Calculations on a 2D sheet of YI3 with PBEsol yield an electron affinity of 3.60 eV.

Calculations on a (010)-oriented HgZn2SSe2 surface in Cm, #8 (8.0 Å thick film) with r2SCAN+D4+SOC yield an electron affinity of 4.14 eV.

Calculations on a sheet of Bi2Sb2STe5 in Cm (1 layer) with SCAN yield an electron affinity of 4.44 eV.

Calculations on a 2D sheet of Mo5S7SeTe2 in Cm, #8 (N = 2 layers) with HISS (remark: doubtful) yield an electron affinity of 4.31 eV.

With HISS, we obtain for the (100) surface of Rb2AgBiCl6 in I4/m (3.7 Å film) an electron affinity of 5.31 eV.

With HSE06, we obtain for a (11-20)-oriented BaIrPdO6 surface in P312, #149 (10.5 Å thick film) (remark: doubtful) an electron affinity of 5.25 eV.

Calculations on a (100)-oriented ThCuAsO surface in P4/nmm, #129 (3.9 Å thick film) with HSE06 yield an electron affinity of 3.50 eV.

With TM, we obtain for a sheet of TlGeF2Br in P21/m (1 layer) (remark: doubtful: the cell may not be fully relaxed) an electron affinity of 2.82 eV.

Calculations on the Hf_Zr defect in a sheet of ZrSe2I2 (doped with 16.7% hafnium) with r2SCAN yield an electron affinity of 4.43 eV.

Calculations on a (001)-oriented Ag2SeO4 surface in Fddd, #70 (12.5 Å thick film) with PBEsol yield an electron affinity of 5.76 eV.

With HISS, we obtain for the I_Se defect in a sheet of Ga2SeS (substituted fraction x = 1/8) (remark: doubtful) an electron affinity of 3.91 eV.

Calculations on a slab model of the (11-20) surface of KCuCl2 (film thickness ~10 Å, plane indexed on the ordered lattice) with HISS yield an electron affinity of 1.63 eV.

With LDA, we obtain for a (100)-oriented Hg2ZnSTe2 surface in I-4m2, #119 (10.9 Å thick film) an electron affinity of 4.80 eV.

With HISS, we obtain for a 2D sheet of MgV2O2F8 in C2/m, #12 (1L) an electron affinity of 5.53 eV.

Calculations on the (010) surface of Cs2CdAsH in P21/m (4.5 Å film) with LDA yield an electron affinity of 1.85 eV.

With HISS, we obtain for a (100)-oriented YAgS2 surface in P2/m, #10 (19.4 Å thick film) an electron affinity of 2.30 eV.

With HSE06, we obtain for a (010) film of MgCdZn3Te5 (about 9 Å thick (on the ordered crystal's own axes), with S for the outermost Te) an electron affinity of 3.57 eV.

With MS-B86bl, we obtain for a (001)-oriented ZrS2 surface in Fd-3m, #227 (10.3 Å thick film) an electron affinity of 4.93 eV.

With SCAN+rVV10, we obtain for a (010)-oriented Ca2PbSnO6 surface in P21/c, #14 (11.6 Å thick film) an electron affinity of 5.12 eV.

With HLE17, we obtain for a (010)-oriented Mg2CdO3 surface in Cc, #9 (15.1 Å thick film) an electron affinity of 3.99 eV.

With PBEsol, we obtain for a (101)-oriented KGaPo2 surface in I4/mcm, #140 (5.5 Å thick film) an electron affinity of 2.91 eV.

With HSE06, we obtain for a (001)-oriented Ca2SiO4 surface in C2/c, #15 (8.9 Å thick film) an electron affinity of 2.08 eV.

With HSE12s, we obtain for a (11-20)-oriented Sr2AgO2Br surface in R-3m, #166 (8.0 Å thick film) an electron affinity of 1.50 eV.

With r2SCAN, we obtain for a (11-20)-oriented Pb3SnO6 surface in R-3, #148 (11.9 Å thick film) an electron affinity of 4.29 eV.

Calculations on a 2D sheet of YFBr2 with GAM yield an electron affinity of 3.60 eV.

With r2SCAN, we obtain for a (100)-oriented BaH2TeO2F4 surface in Pmn21, #31 (8.2 Å thick film) an electron affinity of 1.83 eV.

With PBEsol, we obtain for a 2D sheet of In2Si2Te5S (remark: doubtful) an electron affinity of 4.48 eV.

Calculations on the (100) surface of HgZn4S3Se2 in Imm2 (3.9 Å film) with r2SCAN yield an electron affinity of 3.64 eV.

With r2SCAN, we obtain for a (11-20)-oriented AlB3P2As2 surface in P3m1, #156 (6.7 Å thick film) an electron affinity of 4.27 eV.

Calculations on the (001) surface of RuInO4 in P2/c (5.2 Å film) with HSE06 (remark: not the ground state) yield an electron affinity of 5.01 eV.

With HSE06, we obtain for a (10-10)-oriented α-UO3 surface in P-3m1, #164 (13.0 Å thick film) an electron affinity of 5.29 eV.

With r2SCAN+D4+SOC, we obtain for a (100)-oriented In3P2As surface in Pmn21, #31 (10.5 Å thick film) an electron affinity of 4.00 eV.